| Crystal | System | Method | Remark | Result |
|---|---|---|---|---|
| dried amorphous SiO2, with strained, exposed Si and 1.4 free OH per nm² | reaction O-H* + HfCl4 → O-HfCl3* + HCl at a full inhibitor layer of (dimethylamino)trimethylsilane (bound by SiMe3(NMe2) → SiC3H9* + C2H6N*; 0.7 per nm²), 1.45 nm² cell, gas at 10 Pa | transition-state theory on rev-vdW-DF2//r2SCAN+rVV10 | not checked against measurements; one patch of a glass that a learned potential made; the slab has a lower form; with estimated vibrations | Arrhenius activation energy at 250 °C, relative to the adsorbed state 0.48 eV; log10(k/s⁻¹) from the adsorbed state at 250 °C 9.1; log10 of the reverse rate constant in s⁻¹ at 250 °C 9.9; log10 of the reaction probability per impingement at T = 250 °C -2.1 |
| monoclinic HfO2(-111) chlorinated to 2.3 Cl/nm² at terminal sites and 6.9 Cl/nm² at bridging sites | reaction Cl* + Hf(OtBu)4 → OtBu* + HfCl(OtBu)3 (Hf(OtBu)4 = tetrakis(tert-butoxo)hafnium), 1.31 nm² cell, gas at 10 Pa | transition-state theory on optB88-vdW//r2SCAN+rVV10 | r2SCAN+rVV10 missed its lab check on sticking probabilities; a higher saddle may lie on the way; crowded by its periodic images; includes the strain of a crowded layer | Arrhenius activation energy at 250 °C, relative to the adsorbed state 2.05 eV; log10(k/s⁻¹) from the adsorbed state at 250 °C -11.1; log10 of the reverse rate constant in s⁻¹ at 250 °C -11.1; log10 of the reaction probability per impingement at T = 250 °C -18.8 |
| pristine W(110) | reaction HfCp2Cl2 → Hf(C5H5)2Cl* + Cl* (HfCp2Cl2 = dichlorobis(cyclopentadienyl)hafnium) at a full inhibitor layer of aniline (bound by aniline → C6H6N* + ½ H2; 2.7 per nm²), 1.48 nm² cell, gas at 10 Pa | transition-state theory on r2SCAN+rVV10 | not checked against measurements; from a constrained structure, not a true saddle; the top may be a constrained point on the way into the layer; with estimated vibrations | Arrhenius activation energy at 250 °C, relative to the adsorbed state 0.12 eV; log10 of the attempt frequency for reaction from the adsorbed state in s⁻¹ at 250 °C 12.0; log10(k/s⁻¹) from the adsorbed state at 250 °C 10.8; log10 of the reverse rate constant in s⁻¹ at 250 °C 10.6; base-10 logarithm of the per-site forward rate in s⁻¹ at 250 °C, assuming no reverse reaction 4.0 |
| pristine TiN(100) | reaction [CH3O3S]* + Ru(tmm)(CO)3 → [CH3O3S]Ru(tmm)(CO)2* + CO (Ru(tmm)(CO)3 = tricarbonyl(trimethylenemethane)ruthenium) at a full inhibitor layer of methanesulfonic acid (bound by MeSO3H → CH3SO3* + ½ H2; 5.6 per nm²), less one molecule per cell,, 1.78 nm² cell, gas at 10 Pa | transition-state theory on optB88-vdW//r2SCAN+rVV10 | not checked against measurements; from a constrained structure, not a true saddle; its electronic state is in doubt; with estimated vibrations | Arrhenius activation energy at 250 °C, relative to the adsorbed state 1.91 eV; log10(k/s⁻¹) from the adsorbed state at 250 °C -7.1; log10 of the reverse rate constant in s⁻¹ at 250 °C 2.8; log10 of the reaction probability per impingement at T = 250 °C -16.4 |